Calculated properties

Compound  System  Theory  Remark  Standard deviation over samples of the formation energy at the most stable site (charge +2) [eV]
V_O in amorphous Ga-Zn-O (Ga:Zn = 5:1 at. ratio)  electron chemical potential at the CBM, ½O2 as the reservoir  DD-PBE0  a learned potential made the glass; not checked against measurements  0.21